Computed values

crystal	space group	system	method	remark	result
amorphous In-Ga-Zn oxide (In:Ga:Zn = 5:1:6)	-	O atom (bonded to 2 In and 1 Zn; to 3 In and 1 Zn without the defect; 2.69 Å from the defect) at an O vacancy holding one H (charge +1; as H on metal; the missing O was bonded to 2 In and 1 Ga; nearest metals Ga at 1.8 Å, In at 2.5 Å, In at 2.5 Å, Zn at 3.2 Å and In at 3.6 Å)	HSE06 on r²SCAN geometries	such values missed their lab check; a learned potential made the glass	electric quadrupole coupling constant C_Q of the O-17 nucleus 5.23 MHz
cleavage of the Si–N bond in the silicon nitride model cluster Si(NHSiH₃)(OH)₂-NHSiH₃ by aqueous HF₂⁻ in the presence of NH₄⁺	-	associative route in 1 M pre-associated etchant with 3 extra explicit solvent waters	PBE0-D3(BJ)/SMD//B3LYP-D4	this method missed its lab check	G_rel of the product complex (25 °C, reference: infinitely separated reactants) -22.6 kJ/mol
a-HfO₂ carrying 6.7 OH nm⁻², 0.8 nm⁻² of which were then replaced by Cl	-	recoil ejection of HfCl from the surface, individual trajectory after a 14.72 eV surface-normal kick toward the vacuum on HfCl as a whole, linked to the slab by 6 Hf–O bonds, its Hf located 2.19 Å below the uppermost atom, 1.19 nm² cell at 0 K	r²SCAN molecular dynamics	may be off, as the trajectory didn't conserve energy well; a learned potential made the glass	polar angle of the HfCl(OH)₄ flight direction upon escape from the surface 12 degrees; lateral center-of-mass kinetic energy of HfCl(OH)₄ upon detachment from the surface 0.12 eV; rotation-vibration kinetic energy of the HfCl(OH)₄ fragment as it breaks free of the surface 1.39 eV; kinetic energy of the substrate when the HfCl(OH)₄ group clears the surface 1.02 eV; Δr_max of the slab atoms as the ejected HfCl(OH)₄ comes clear 0.85 angstrom
an extra La atom in amorphous Y2O3	-	charge +3, mean over cells	r2SCAN	not checked against measurements; a learned potential made the glass; may be too low, as a lower state was found; a lower path may be missing	ΔE‡ for 10 Å migration from the lowest-energy site 5.21 eV
adsorbed SiH₂I on a NiSi(111) surface terminated by nickel and silicon and already carrying 1.9 acetylacetonate ligands per square nanometer	-	1.54 nm² cell, acac: acetylacetonate	RPBE//rev-vdW-DF2	the same calculation in rev-vdW-DF2 missed its lab check on clean surfaces; the clean surface's cell may differ in width	ΔΔE_ads vs. clean surface (positive = weaker binding) 0.48 eV
chlorine-terminated silicon (111) with one chlorine atom on each outermost silicon atom	-	Cl atom (bonded to Si of the surface) of reacted ClF3 (split into Cl (on Si), 2 × F (on Si) and Cl2FSi (with Cl2Si from the slab, with no bond to the surface)), θ = 0.87 nm⁻²	HSE06 ΔSCF on r²SCAN+rVV10 geometries	other products may be lower	Cl 2p3/2 binding energy (referenced to the vacuum level of the adsorbate-free surface, calibrated to one measured line) 204.45 eV
4H-carborundum	-	C-on-Si antisite paired with vanadium at the Si position, 4H polytype, charge -1, C1 symmetry, local vibrational mode: the 2nd highest of 5 found about its light atoms, mostly of atoms other than the defect's C, in a phonon gap	HSE06 at r²SCAN's lattice	its lab check passed, but had no case like this; the defect has a further local mode, which wasn't calculated	vibrational wavenumber in the harmonic approximation using a cell with 96 sites and a single k point 714 cm-1
beryllium selenide	#216	under uniaxial tension along [111], all other stress components relaxed	r2SCAN	-	stored elastic energy at 13.8% elongation 122.2 meV/atom; stored elastic energy at 15% elongation 138.3 meV/atom
splitting of surface-bound HCOOH into surface-bound CHOH and one oxygen adatom on rhodium (111) precovered with methylcyclopentadienyl at an areal density of 1.9 nm⁻²	-	surface cell area 1.57 nm²	harmonic transition-state theory on optB88-vdW//rev-vdW-DF2	the same calculation in rev-vdW-DF2 missed its lab check on clean surfaces' barriers	lg(k_fwd/s⁻¹) at 200 °C 2.5; lg(k_fwd/s⁻¹) at 300 °C 4.2; lg(k_fwd/s⁻¹) at 400 °C 5.4; log₁₀(k_−1/s⁻¹), reverse step, per site with θ = 1 for each reacting adsorbate, T = 300 °C 5.7; log10 γ (reaction probability per gas-phase collision with the surface, no blocking by the layer, 300 °C) -6.4
alpha-quartz SiO2	P3221	Sn on Si's site next to Zr on Si's site, charge +1, spin 1/2, about C1 symmetry, nucleus: Sn with 4 O at 1.90 to 2.01 Å, part of the defect, 2.01 Å from the atom with the most spin	PBEsol on HSE06 geometries	the isotropic part lacks core polarization	Fermi contact term of the ¹¹⁹Sn hyperfine interaction 438 MHz; anisotropic ¹¹⁹Sn hyperfine coupling constant b (A∥ = a + 2b) 9.81 MHz
adsorbate-free Al(111)	-	C atom (in C3NiO3; bonded to O and Ni; one of 3 alike) of the adsorbed product of the step Ni(CO)4 → Ni(CO)3* + CO*, θ = 0.91 nm⁻²	RPBE ΔSCF on r²SCAN+rVV10 geometries	not checked against measurements; the product may have lower forms	C 1s BE shift (adsorbate-free surface WF added, ref. C bound to O and Ni in Ni(CO)₄ gas) -3.43 eV
GaAlSb₂	#115	P interstitial defect, alloy with ordered site occupancies	DD-RSH-CAM	a lower state may be missing; a charge may not be stable; this method missed its lab check on levels	PL FWHM (300 K, electron capture, initial charge 0) 0.22 eV
non-crystalline In-Zn oxide of metal composition In:Zn = 1:2	-	O atom (of those within 4 Å) whose 1s level changes most at an O vacancy holding one H (charge +1)	LAK on r²SCAN geometries	such values missed their lab check; a learned potential made the glass; some sites include a lasting rearrangement of the glass	mean magnitude of the ¹⁷O quadrupolar coupling constant C_Q over the 5 sites coordinated by 1 In and 3 Zn 2.35 MHz
hafnium zirconate	#7	W at the Hf position, polar orthorhombic phase, Hf and Zr in alternate (001) planes, charge 0, spin 1, about C1 symmetry, nucleus: W with 7 O at 2.03 to 2.26 Å, part of the defect and with the most spin	DD-PBE0 on HSE06 geometries	transition-metal guests' couplings missed their lab check; much of the isotropic part may be the PAW potential's error; the PAW potential made test molecules' isotropic parts too large; the orbital term is left out, and may be large; the isotropic part lacks core polarization	¹⁸³W isotropic hyperfine coupling constant -196 MHz
gaseous CdBr2 in the saturated vapor over solid CdBr2	-	layered structure, space group R-3m, 1 formula unit per primitive cell	r²SCAN-D4//rev-vdW-DF2	the same calculation in rev-vdW-DF2 missed its lab check on differences between like compounds; melting and decomposition are ignored; the volume may be wrong, to judge by measurements	mole fraction at the temperature giving a vapor pressure of 1 Torr 0.99
BN cluster model B(NH₂)₂–NHB(NH₂)₂ undergoing B–N bond cleavage by F⁻ (aq)	-	1 M etchant, 3 more waters treated explicitly, associative channel	PBE0-D3(BJ)/SMD//B3LYP-D4	this method missed its lab check	G_rel of the product complex (25 °C, reference: infinitely separated reactants) 47.9 kJ/mol
zinc-blende AlP	F-43m	Mn on Al's site, with the pure elements as reservoirs	HSE06	a hybrid suits this metal reservoir poorly; not checked against measurements	formation energy (EF = Eg/2) 0.78 eV; equilibrium charge state for a mid-gap Fermi level -1 e; charge-state +1 formation energy (EF at the VB maximum) 1.08 eV; charge-state 0 formation energy (EF at the VB maximum) 1.25 eV; charge-state -1 formation energy (EF at the VB maximum) 1.92 eV
aqueous cleavage of the Si-O bond of Si(CH3)2-O in the ring Si(CH3)2O(SiH2O)3 (a cluster model of a low-k organosilicate) by acid hydrolysis with H3O⁺	-	1 M etchant, 3 more waters treated explicitly, associative channel	ωB97M-V/C-PCM//B3LYP-D4	this method missed its lab check; probably too high, as the hydronium must stay beside the bond	Gibbs free energy of the reactant complex relative to the separated reactants at 25 °C 40.6 kJ/mol; Gibbs free energy of the first transition state (Si-O bond formation and 2 H transfers) relative to the separated reactants at 25 °C 96.2 kJ/mol; G_rel of the product complex (25 °C, reference: infinitely separated reactants) 57.1 kJ/mol
beta-gallia	#12	In at the Ga position paired with a Ga-site vacancy, charge -1, spin 1, on the Ga site with 4 O at a mean 1.84 Å and the Ga site with 6 O at a mean 2.00 Å, about Cs symmetry, nucleus: Ga with 6 O at 1.92 to 2.10 Å, 8.52 Å from the atom with the most spin, mean of 2 alike	PBEsol on HSE06 geometries	the isotropic part lacks core polarization	isotropic hf interaction constant a of ⁶⁹Ga -47.2 MHz; Ga-69 dipolar hyperfine constant A_dip (A∥ = A_iso + 2A_dip) 0.08 MHz
perovskite SrZrO₃ with 2 substitutional Ta_Zr and 1 V_Sr in 8 formula units	-	most stable configuration found, fully relaxed, P1 symmetry, pseudocubic a ≤ b ≤ c	PBEsol	not checked against measurements	a 4.049 angstrom; cell parameter along the b axis 4.056 angstrom; unit cell parameter c 4.070 angstrom; V per formula unit 66.82 Å^3; average bond angle at anions shared by neighboring octahedra 158.8 degrees; greatest deviation of any interaxial angle from 90° 0.2 degrees
adsorbate-free Ir(111)	-	band of the wag of NH2 bonded to two Ir (the higher in wavenumber of 2 such; one mode per cell) at the reacting site after the step N2H4 → NH2* + NH2* (N2H4 dissociates at its N-N bond), cell area 1.0 nm²	r²SCAN+rVV10	such values missed their lab check in r2SCAN+rVV10; the product may have lower forms	harmonic frequency 861 cm-1; harmonic frequency of the deuterated isotopologue (D replacing H) 674 cm-1
non-crystalline In-Ga oxide of metal composition In:Ga = 1:1	-	Ga atom (with a share of the trapped electrons; neighbours O at 1.89, 1.92 and 1.94 Å; nearest metal In at 2.60 Å; 1.66 Å from the defect) at an O vacancy with one H 2.1 Å away (charge -1; as H on metal; the missing O was bonded to 3 Ga; the metals nearest to the vacant site are Ga at 1.7 Å, In at 1.7 Å, Ga at 2.7 Å, Ga at 3.3 Å and Ga at 3.4 Å)	HSE06 ΔSCF on r²SCAN geometries	not checked against measurements; a learned potential made the glass; metals trap two of the electrons, and in HSE06 such forms are almost never as stable as charge +1; includes a lasting rearrangement of the glass; without the cell's charged background, about 0.2 eV higher per unit of positive charge	Ga 2p binding energy relative to the average for gallium in the defect-free film -0.08 eV
bare Cu(100)	-	surface Cu atom (bonded to 8 Cu, and to Si of the adsorbate; level with the adsorbate-free surface's top heavy atom; one of 2 alike) beside reacted Si2H6 (split into 2 × SiH3 (on Cu)), coverage 0.99 per nm²	RPBE ΔSCF on r²SCAN+rVV10 geometries	its lab check passed, but had no case like this; other products may be lower	EB(Cu 2p3/2) (EF = 0, calibrated to one experimental line) 932.80 eV; ΔBE(Cu 2p3/2) vs. the substrate peak -0.01 eV
O vacancy plus N close to the interface between orthorhombic-phase Hf₀.₅Zr₀.₅O₂(100) and amorphous Al₂O₃	-	0.7 Å deep in a-Al₂O₃, measured from interface 1	HSE06	one site in one model; not checked against measurements	binding energy of N relative to a free N atom (positive if bound), charge state 0 before and after binding 5.78 eV; binding energy (positive if bound) relative to a free N atom (Fermi level at the CBM of orthorhombic Hf0.5Zr0.5O2) 8.93 eV
the reaction SiH4* → SiH3* + H* on Si-terminated IrSi(011) (axes b < a < c) precovered with 7.6 Si per nm²	-	1.57 nm² cell	rev-vdW-DF2	not checked against measurements	reaction energy with each species adsorbed separately -0.88 eV
AlH(CH3)2 adsorbed on Al/Rh-terminated RhAl(110) precovered with 15.8 Al per nm²	-	1.01 nm² cell	RPBE//rev-vdW-DF2	the same calculation in rev-vdW-DF2 missed its lab check on clean surfaces; a bond is so stretched that an adsorbate may be little more than its pieces; the clean surface was searched harder than the layer	ΔΔE_ads vs. clean surface (positive = weaker binding) 0.86 eV
calcium-doped tetragonal ZrO₂ (space group P42/nmc) with Ca on 6.25% of its cation sites and compensating vacancies on 3.12% of its O sites	-	film constrained in plane to the (111) net of the polar phase, biaxially strained by 0%, own lowest-energy orientation, alloy modeled by one Zr₃₀Ca₂O₆₂ SQS	r²SCAN+rVV10	not checked against measurements	pseudocubic lattice parameter, shortest axis 5.115 angstrom; pseudocubic lattice parameter bpc, with apc ≤ bpc ≤ cpc 5.123 angstrom; longest edge of the pseudocubic cell 5.162 angstrom
second transition state in the aqueous cleavage of the In-O bond of In(OH)F(H₂O)-OIn(OH)₂(H₂O) (a cluster model of In₂O₃) by H₂O₂ (keeping its O-O bond)	-	3 further explicit waters, etchant at 1 mol/L, a path on which the metal first binds the new group; at this point: In-O breaks	B3LYP-D4/C-PCM	-	d(In–O) for the bond to the leaving group 3.033 angstrom; modulus of the imaginary frequency ωi 91 cm-1
NiCl₂* → NiCl* + Cl* on Al/Ni-terminated NiAl(110) with 3.2 preadsorbed CH₃CH(CH₂)CH₃ per nm²	-	surface cell area 0.94 nm²	harmonic transition-state theory on rev-vdW-DF2	this method missed its lab check on clean surfaces' barriers; any barrier to entering the layer is left out	log10 γ (reaction probability per gas-phase collision with the surface, no blocking by the layer, 300 °C) 0.0
amorphous In-Ga-Zn oxide (In:Ga:Zn = 1:4:1)	-	Zn atom (bonded to 4 O; 2.84 Å from the defect) at interstitial H (charge -1; as H on metal; nearest metals In at 1.7 Å, Ga at 2.6 Å, In at 2.7 Å, Ga at 2.8 Å and Zn at 2.8 Å)	r2SCAN	not checked against measurements; a learned potential made the glass; usually not the lowest form at this charge; without the cell's charged background, about 0.2 eV higher per unit of positive charge; with the core hole its sign may differ	initial-state contribution to the Zn 1s binding energy shift from the average over Zn atoms in the defect-free film -0.20 eV; Zn 1s binding energy shift in the initial-state approximation, relative to the same atom without the defect -0.15 eV
Ti₂AlN	#194	Bi at the N position	r2SCAN	not checked against measurements	solution energy of Bi relative to bulk Bi and N₂ 11.85 eV
gaseous Ga(OH)(Me-amd)2⁺	-	doublet, cation of: bis(N,N'-dimethylacetamidinato)(hydroxo)gallium	ωB97X-D3(BJ)	-	net Hirshfeld charge on the Ga atom 0.56 e; q_Hirshfeld(OH) -0.25 e; least positive Hirshfeld charge on one N,N'-dimethylacetamidinato ligand 0.06 e; most positive Hirshfeld charge on one N,N'-dimethylacetamidinato ligand 0.62 e; spin population (Hirshfeld) of the gallium atom 0.01; Hirshfeld spin population of the OH ligand 0.01